2,4-dimethyl-1,3-pentadiene adsorbed on α-cristobalite SiO2(101) with 4.9 single silanols per nm², coverage 0.61 per nm², intact / rev-vdW-DF2//r²SCAN+rVV10 (remark: the same calculation in r2SCAN+rVV10 missed its lab check) / adsorption energy, negative when adsorption is favourable: -0.66 eV